According to PW91, zinc-blende SiGe [#216] has a calculated band gap of 0.58 eV. In experiments on Si0.5Ge0.5 (alloy, amorphous), the optical gap is 1.45 eV (film, hydrogenated a-Si,Ge:H, about 50 at.% Ge, glow discharge, Tauc plot).
At the PW91 level, MgZn3Sn2Ge2N8 [#1] shows a calculated band gap of 0.98 eV.
At the r2SCAN level, alpha-SnSe [#62] (remark: doubtful: the k-points may have missed a band edge, or a crossing of bands) shows a calculated band gap of 1.03 eV. Experiment gives it a band gap of 0.9 eV (approximate).
According to PBE0@PBE, a (001)-oriented HfO2 surface [#61] (15.2 Å film) has a calculated band gap of 6.29 eV. Experimentally, bulk HfO2 (monoclinic, P21/c) has a band gap of 5.7 eV.